DFT results

compound	symmetry	method	calculated electronic band gap [eV]
B3AsO6	No. 19	PBEsol	5.37